We ran r2SCAN+D3(BJ) on a sheet of HfZrV2S8 (C2/m) (2 layers) and found that its total magnetic moment per atom is 0.17 Bohr magnetons per atom.